DFT results

With r2SCAN, we obtain for the Σ35 (513)[11-2] symmetric tilt grain boundary in rock-salt HfN a largest interstitial void radius, measured to the nearest nucleus of 2.18 Å.
Calculations on the Σ5 (11 7 0)/(13 1 0)[001] asymmetric tilt grain boundary in bcc Mo with r2SCAN yield a largest interstitial void radius, measured to the nearest nucleus of 2.17 Å.
Calculations on hcp Ti (112̄6)[11̄00] symmetric tilt grain boundary with r2SCAN (remark: r2SCAN puts another bulk phase lower; a lower structure may exist; may depend on the cell's size) yield a largest interstitial void radius, measured to the nearest nucleus of 2.15 Å.
With r2SCAN, we obtain for the Σ33 [11̄0](441) symmetrical tilt grain boundary in face-centered cubic rhodium (remark: a lower structure may exist; may depend on the cell's size) a largest interstitial void radius, measured to the nearest nucleus of 2.16 Å.
Calculations on the 60° (9̄ 3 4)/(5̄ 1̄ 20) asymmetric grain boundary in C11b MoSi₂ with r2SCAN (remark: a lower structure may exist) yield a largest interstitial void radius (void center to nearest nucleus) of 2.07 Å.
Calculations on the (012) twin boundary in C54 TiSi₂ (with a the shortest axis and c the longest) with r2SCAN yield a largest interstitial void radius, measured to the nearest nucleus of 2.11 Å.
With r2SCAN, we obtain for the Σ9 (221)[1-10] symmetric tilt grain boundary in bcc Ta (remark: may depend on the cell's size) a largest interstitial void radius, measured to the nearest nucleus of 2.12 Å.
With r2SCAN, we obtain for the asymmetric 40.5° grain boundary (5 -14 3)/(-5 -13 6) (Σ23) in CsCl-type RhAl a largest interstitial void radius (void center to nearest nucleus) of 2.18 Å.